[HSE06] CoMnO4H (No. 7): calculated band gap Eg = 2.70 eV